DFT results

* HoFe₄Ge₂ [P4₂/mnm]: GGA-PBE cell parameter a 7.203 angstrom, c 3.804 angstrom [lab value: a = 7.255, c = 3.852 Å (ZrFe4Si2 type)]
* NaYF4 [R-3m]: DFT-LDA cell parameter a 3.833 angstrom, c 18.22 angstrom, ρ 4.038 g cm⁻³, mean distance to the closest neighbouring atom 2.217 angstrom, shortest F–neighbor distance in the first coordination shell 2.117 angstrom, maximum first-shell F–neighbour separation r<sub>max</sub> 2.718 angstrom [lab value: NaYF4 (β, fluorite structure, Fm-3m): density 3.87 g/cm³ (298 K)]
* W<sub>7</sub>Mo [C2/m], +1.6% axial strain in the [010] direction: GGA-PBE cell parameter a 5.480 angstrom, b 9.133 angstrom, c 5.483 angstrom, ρ 17.74 g cm⁻³, mean distance to the closest neighbouring atom 2.740 angstrom, shortest W–neighbor distance in the first coordination shell 2.740 angstrom
* manganese telluride (MnTe) [Cmc2<sub>1</sub>], +0.75% axial strain in the [010] direction: GGA-PBEsol cell parameter a 4.371 angstrom, b 7.433 angstrom, c 7.166 angstrom, ρ 5.207 g cm⁻³, mean distance to the closest neighbouring atom 2.658 angstrom, shortest Te–neighbor distance in the first coordination shell 2.658 angstrom [lab value: unstrained MnTe (hexagonal, P63/mmc): density 6 g/cm³ (298 K)]
* In<sub>3</sub>AsSb<sub>2</sub> [I-4m2], +2.25% isotropic strain within the (001) plane: GGA-PBEsol cell parameter a 4.621 angstrom, c 18.57 angstrom, ρ 5.551 g cm⁻³, mean distance to the closest neighbouring atom 2.763 angstrom, shortest As–neighbor distance in the first coordination shell 2.705 angstrom, maximum first-shell As–neighbour separation r<sub>max</sub> 2.705 angstrom
* Cu2WS2Se2 [Fmm2], at 2 GPa: PBE+D3(BJ) cell parameter a 7.570 angstrom, b 7.731 angstrom, c 9.771 angstrom, ρ 6.191 g cm⁻³, mean distance to the closest neighbouring atom 2.291 angstrom, shortest Se–neighbor distance in the first coordination shell 2.369 angstrom
* MgHg<sub>3</sub>S<sub>3</sub>Se [Pm], +1% isotropic strain within the (001) plane: GGA-PBE cell parameter a 7.001 angstrom, b 4.289 angstrom, c 7.229 angstrom, ρ 6.129 g cm⁻³, mean distance to the closest neighbouring atom 2.564 angstrom, shortest Hg–neighbor distance in the first coordination shell 2.589 angstrom
* HfWO<sub>4</sub> [Pmn2<sub>1</sub>], +1.2% isotropic strain within the (001) plane: GGA-PBE cell parameter a 3.072 angstrom, b 9.936 angstrom, c 4.833 angstrom, ρ 9.599 g cm⁻³, mean distance to the closest neighbouring atom 2.026 angstrom, shortest Hf–neighbor distance in the first coordination shell 2.059 angstrom
* CaMn2Pb2 [I4/mmm], spins alternating (001) planes: GGA-PBE cell parameter a 4.517 angstrom, c 12.41 angstrom, ρ 7.402 g cm⁻³, mean distance to the closest neighbouring atom 2.910 angstrom
* WAsI [P-6m2]: PBE+D3(BJ) cell parameter a 3.353 angstrom, c 12.73 angstrom, ρ 10.34 g cm⁻³, mean distance to the closest neighbouring atom 2.674 angstrom, shortest I–neighbor distance in the first coordination shell 2.797 angstrom, maximum first-shell I–neighbour separation r<sub>max</sub> 2.797 angstrom
* Ge<sub>2</sub>SbInTe<sub>5</sub> [P3m1], -2.4% isotropic strain within the (0001) plane: r2SCAN+rVV10 cell parameter a 4.137 angstrom, c 35.24 angstrom, ρ 6.484 g cm⁻³, mean distance to the closest neighbouring atom 2.890 angstrom, shortest Sb–neighbor distance in the first coordination shell 2.957 angstrom, maximum first-shell Sb–neighbour separation r<sub>max</sub> 3.188 angstrom [lab value: unstrained Ge2SbInTe5 (trigonal, P-3m1): density 6.4356 g/cm³ (X-ray density from lattice parameters)]
* Ga<sub>5</sub>As<sub>2</sub>Sb<sub>3</sub> [R3m]: GGA-PBEsol cell parameter a 4.203 angstrom, c 51.37 angstrom, ρ 5.474 g cm⁻³, mean distance to the closest neighbouring atom 2.538 angstrom, shortest Sb–neighbor distance in the first coordination shell 2.603 angstrom, maximum first-shell Sb–neighbour separation r<sub>max</sub> 2.655 angstrom